| Compound | System | Theory | Remark | Result |
|---|---|---|---|---|
| an isolated pair of neutral Ru and Te atoms | lowest electronic state found, relative to the separate atoms | scalar-relativistic ωB97M-V | not checked against measurements | interaction energy (0.35 Å apart) 8751.0 eV; interaction energy (0.4 Å apart) 6029.7 eV; interaction energy (0.45 Å apart) 4351.4 eV; interaction energy (0.5 Å apart) 3238.9 eV; interaction energy (0.6 Å apart) 1851.8 eV; interaction energy (0.7 Å apart) 1065.1 eV |
| neutral B atom interacting with a neutral Ga atom in vacuum | lowest state found, referenced to the free atoms | scalar-relativistic ωB97M-V | not checked against measurements | interaction energy (0.8 Å apart) 67.72 eV; interaction energy (0.9 Å apart) 43.56 eV; interaction energy (1 Å apart) 28.60 eV; interaction energy (1.1 Å apart) 18.81 eV; interaction energy (1.2 Å apart) 11.96 eV; interaction energy (1.3 Å apart) 7.159 eV |
| neutral Cr atom interacting with a neutral Ru atom in vacuum | lowest state found, referenced to the free atoms | scalar-relativistic CCSD(T) | not checked against measurements; less sure, as one determinant describes the pair poorly | interaction energy (1.3 Å apart) 16.97 eV; interaction energy (1.4 Å apart) 7.826 eV; interaction energy (1.5 Å apart) 2.705 eV; interaction energy (1.6 Å apart) 0.021 eV; interaction energy (1.8 Å apart) -1.830 eV |
| neutral Ca atom interacting with a neutral Ag atom in vacuum | lowest state found, referenced to the free atoms | scalar-relativistic Hartree-Fock | not checked against measurements | interaction energy (2 Å apart) 3.341 eV; interaction energy (2.2 Å apart) 1.566 eV; interaction energy (2.4 Å apart) 0.568 eV |
| an isolated pair of neutral Cl and Rh atoms | lowest electronic state found, relative to the separate atoms | scalar-relativistic r²SCAN | not checked against measurements | interaction energy (2 Å apart) -3.185 eV |
| neutral Rb atom interacting with a neutral Ba atom in vacuum | lowest state found, referenced to the free atoms | scalar-relativistic PBE0 | not checked against measurements | interaction energy (3.75 Å apart) 0.103 eV; interaction energy (4 Å apart) -0.081 eV |
| neutral Ne atom interacting with a neutral Au atom in vacuum | lowest state found, referenced to the free atoms | scalar-relativistic MP2 | not checked against measurements | interaction energy (0.7 Å apart) 385.4 eV; interaction energy (0.8 Å apart) 234.8 eV; interaction energy (0.9 Å apart) 146.8 eV; interaction energy (1 Å apart) 92.99 eV; interaction energy (1.1 Å apart) 59.47 eV; interaction energy (1.2 Å apart) 37.55 eV |
| an isolated pair of neutral Ni and Kr atoms | lowest electronic state found, relative to the separate atoms | scalar-relativistic MP2 | not checked against measurements | interaction energy (0.8 Å apart) 297.9 eV; interaction energy (0.9 Å apart) 172.0 eV; interaction energy (1 Å apart) 103.0 eV; interaction energy (1.1 Å apart) 63.11 eV; interaction energy (1.2 Å apart) 38.89 eV; interaction energy (1.3 Å apart) 23.61 eV |
| neutral Cd atom interacting with a neutral I atom in vacuum | lowest state found, referenced to the free atoms | scalar-relativistic ωB97M-V | not checked against measurements | interaction energy (0.35 Å apart) 9355.4 eV; interaction energy (0.4 Å apart) 6518.6 eV; interaction energy (0.45 Å apart) 4735.0 eV; interaction energy (0.5 Å apart) 3517.9 eV; interaction energy (0.6 Å apart) 1996.5 eV; interaction energy (0.7 Å apart) 1165.5 eV |
| an isolated pair of neutral Ti and Xe atoms | lowest electronic state found, relative to the separate atoms | scalar-relativistic ωB97M-V | not checked against measurements | interaction energy (1.2 Å apart) 86.65 eV; interaction energy (1.3 Å apart) 60.94 eV; interaction energy (1.4 Å apart) 43.07 eV; interaction energy (1.5 Å apart) 30.38 eV; interaction energy (1.6 Å apart) 21.38 eV; interaction energy (1.8 Å apart) 10.67 eV |
| neutral K atom interacting with a neutral Sr atom in vacuum | lowest state found, referenced to the free atoms | scalar-relativistic r²SCAN | not checked against measurements | interaction energy (1.2 Å apart) 70.29 eV; interaction energy (1.3 Å apart) 49.97 eV; interaction energy (1.4 Å apart) 36.07 eV; interaction energy (1.5 Å apart) 26.31 eV; interaction energy (1.6 Å apart) 19.35 eV; interaction energy (1.8 Å apart) 10.70 eV |
| neutral Li atom interacting with a neutral Si atom in vacuum | lowest state found, referenced to the free atoms | scalar-relativistic PBE0 | not checked against measurements | interaction energy (0.05 Å apart) 8691.6 eV; interaction energy (0.07 Å apart) 5573.3 eV; interaction energy (0.1 Å apart) 3339.4 eV; interaction energy (0.125 Å apart) 2353.4 eV; interaction energy (0.15 Å apart) 1735.8 eV; interaction energy (0.2 Å apart) 1044.6 eV |